Simulation summary

According to HSE06, the (100) surface of Pt<sub>2</sub>HfMgSr in #119 (6.5 Å film) (remark: doubtful: it includes the strain energy of another functional's geometry) has a surface energy γ of 1.14 J m-2. At the PBE0-1/3 level, Se substituting for I (site 1 of 2) in S4O15I2 in P1 (16.7% Se) (remark: doubtful: differences from other cells or methods may come from unequal k-meshes, smearings or other settings) shows a maximum local spin moment of 0.282 μ_B. At the HSE06+D3(BJ) level, In<sub>Sn</sub> (next to 6 S) in Sn<sub>2</sub>NbS<sub>5</sub>Se in #1 (1 in 8) shows an average DOS within approximately ±0.4 eV of the Fermi level of 0.144 states/eV per atom. According to PBEsol, Nb<sub>3</sub>ON<sub>2</sub> in #123 has a volume of 12.4 Å^3/atom. At the HISS level, ZrCu<sub>2</sub>F<sub>8</sub> in #97 shows a calculated band gap E<sub>g</sub> of 6.43 eV. At the r²SCAN level, Hf<sub>V</sub> (site 3 of 5) in RuV<sub>11</sub> in #12 (1 in 22) shows an average DOS within approximately ±0.4 eV of the Fermi level of 1.263 states/eV per atom. At the r²SCAN level, Co<sub>Li</sub> (site 1 of 3) in TaLi<sub>7</sub>O<sub>6</sub> in #146 (1 in 14) shows a cell spin magnetic moment of 2 μ_B and a maximum local spin moment of 1.926 μ_B. At the r²SCAN level, neutral Ar<sub>i</sub> in CuSO<sub>4</sub> in #112 (24-atom cell, from the pure elements) (remark: doubtful: it includes the strain energy of another functional's geometry) shows an E<sub>f</sub> of 1.68 eV. According to LDA, the (110) surface of Ca2AuN in Cmcm (10.3 Å film) has a CBM depth below vacuum of 2.77 eV. According to r²SCAN, NiIrMnV in #47 (remark: doubtful) has an average DOS within approximately ±0.4 eV of the Fermi level of 0.779 states/eV per atom, a degree of spin polarisation around E<sub>F</sub> of -34.41 % and a maximum local spin moment of 3.413 μ_B. At the HSE06 level, the (11-20) surface of Li3CuCl4 in R3m (7.6 Å film) shows an ionization energy of 6.22 eV. According to vdW-DF-cx, In<sub>Ca</sub> in lime (CaO) (1 in 27) (remark: doubtful: it includes the strain energy of another functional's geometry) has a substitution energy of 4.75 eV. According to HISS, the (101) surface of ZrMgN<sub>2</sub> in #141 (4.0 Å film) has an ionization energy of 5.21 eV. According to PBEsol, neutral Cu<sub>Sn</sub> in SnCuPd<sub>2</sub> in #123 (32-atom cell, from the pure elements) has an E<sub>f</sub> of 0.71 eV. According to r²SCAN, neutral V<sub>Cd</sub> in ZnCdMgO<sub>3</sub> in #186 (48-atom cell, from the pure elements) has an E<sub>f</sub> of 5.10 eV. According to HSE06, Li<sub>Ag</sub> in Ag<sub>3</sub>Pt in #221 (1 in 24) has an average DOS within approximately ±0.4 eV of the Fermi level of 0.224 states/eV per atom. At the r2SCAN+rVV10 level, Ir<sub>3</sub>MgSr<sub>2</sub>Sb<sub>4</sub> in #21 shows an average DOS within approximately ±0.4 eV of the Fermi level of 0.478 states/eV per atom. According to r²SCAN, the (10-11) surface of Zn<sub>2</sub>Cu<sub>2</sub>PdTi<sub>2</sub> in #166 (10.8 Å film) (remark: doubtful) has a surface energy γ of 2.14 J m-2. At the r²SCAN level, the (001) surface of Pd<sub>3</sub>Pt<sub>4</sub>Fe<sub>2</sub> in #12 (15.4 Å film) shows a calculated band gap E<sub>g</sub> of 0.00 eV. According to r²SCAN, LaCoC in P21/c has a calculated band gap E<sub>g</sub> of 0.00 eV. At the r²SCAN level, neutral S<sub>Ge</sub> (site 7 of 7) in Ge<sub>7</sub>S<sub>2</sub>SeTe<sub>4</sub> in #8 (42-atom cell) (remark: doubtful: the k-points may have missed a band edge, or a crossing of bands) shows a calculated HOMO-LUMO gap of 0.020 eV. At the LDA level, BaSiF<sub>6</sub> in #225 (remark: doubtful: it includes the strain energy of another functional's geometry) shows a formation energy of -3.72 eV atom⁻¹. Experimentally, BaSiF6 (R-3m) has a formation enthalpy of -2894 kJ/mol (298 K). At the HSE06 level, Ca2RuCuO6 in R3 (remark: doubtful) shows a maximum local spin moment of 1.917 μ_B. According to PBEsol, the (100) surface of InAg<sub>2</sub>BS<sub>4</sub> in #82 (13.9 Å film) has a calculated band gap E<sub>g</sub> of 1.08 eV. According to vdW-DF3-opt1, the (001) surface of GaCo<sub>4</sub>Se<sub>8</sub> in #216 (10.0 Å film) has an average DOS within approximately ±0.2 eV of the Fermi level of 0.485 states/eV per atom. At the v2-sregTM level, As<sub>P</sub> (site 1 of 3) in RhIr<sub>3</sub>Ca<sub>2</sub>P<sub>4</sub> in #21 (1 in 12) shows an average DOS within approximately ±0.4 eV of the Fermi level of 0.440 states/eV per atom. According to r2SCAN+SOC, YNb2Pd9 in P4/mmm has an average DOS within approximately ±0.4 eV of the Fermi level of 0.864 states/eV per atom. According to r²SCAN, Ga<sub>3</sub>CoFe<sub>2</sub>Zr<sub>3</sub> in #174 has a volume of 15.3 Å^3/atom. According to PBEsol, a (0001) film of Co (about 15 Å thick, with Ni for the outermost Co) has a mean nearest-neighbor separation of 2.302 angstrom, a thickness excluding van der Waals radii of 13.28 angstrom and a nearest-neighbor distance between a substituted site and the rest of the film of 2.377 angstrom. At the BEEF-vdW level, KHSe3 in P-1 (remark: doubtful: it includes the strain energy of another functional's geometry) shows a formation energy of -0.34 eV atom⁻¹. According to r2SCAN+rVV10, the (0001) surface of ZnIr2Sn2 in P-3m1 (11.0 Å film) has a work function φ of 4.43 eV. At the PBEsol level, the (100) surface of NiRuScSi<sub>2</sub> in #119 (9.6 Å film) shows a work function φ of 4.58 eV.